DFT results

## SbNOF6 [P1]
BSE on r2SCAN results
linear dichroism in O K-edge XAS: 15.33 Mb
E$_{CBM}$ − E$_{peak}$ for the first O K-edge XANES peak (BSE): 7.7 eV